* InGaZnO₄ (amorphous), Ga atom (bonded to 5 O; to 4 O without the defect; 3.79 Å from the defect) at an O vacancy (charge +2; the missing O was bonded to 1 Ga and 2 Zn; nearest metals Zn at 2.0 Å, Zn at 2.0 Å, Ga at 2.6 Å, Ga at 2.9 Å and In at 3.7 Å): r2SCAN meta-GGA (remark: such values missed their lab check; a learned potential made the glass; includes a lasting rearrangement of the glass; the sign means little, as η is near 1) NQCC C_Q for Ga-71 22.0 MHz, EFG tensor asymmetry 0.97